crystal	system	theory	remark	result
a-InGaZnO4 functionalized with OH at 6.9 groups/nm²	B atom (bonded to 3 Cl, and to O of the surface) of intact adsorbed BCl3, at a coverage of 0.86/nm²	HSE06 ΔSCF on r2SCAN+rVV10 geometries	its lab check passed, but had no case like this; one small patch, and a learned potential made the glass; the surface is metastable, as it has a lower form; a bond of the surface opens	core-level B 1s binding energy (from the vacuum level of the adsorbate-free surface, calibrated to one measured line) 197.51 eV
Si(100)-(2×1), with one H on each dimer atom	B atom (in B2H5; bonded to 3 H and B, and to Si of the surface) of the adsorbed product of the step Si-H* + B2H6 → Si-B2H5* + H2, coverage 0.85 per nm²	r2SCAN ΔSCF on r2SCAN+rVV10 geometries	its lab check passed, but had no case like this; the product may have lower forms; less sure, as electrons probably drifted into a level that the hole pulls down	core-level B 1s binding energy (from the vacuum level of the adsorbate-free surface, calibrated to one measured line) 194.57 eV
bare C54-TiSi2(001)	B atom (in B2H6; bonded to 4 H, and to Ti of the surface) of reacted B2H6 (rearranged), coverage 0.64 per nm²	PBEsol ΔSCF on r2SCAN+rVV10 geometries	its lab check passed, but had no case like this; the thin slab distorts; the surface is metastable, as it has a lower form; other products may be lower	core-level B 1s binding energy (from the Fermi level, calibrated to one measured line) 189.23 eV
0.5 ML O(3-fold hollow)/Mo(110)-(2×1)	B atom (bonded to 4 H and B; 1.9 Å above the adsorbate-free surface's top heavy atom) of intact adsorbed B2H6, at a coverage of 0.89/nm²	RPBE ΔSCF on r2SCAN+rVV10 geometries	its lab check passed, but had no case like this; at best metastable, as a reacted form is lower	core-level B 1s binding energy (from the Fermi level, calibrated to one measured line) 190.27 eV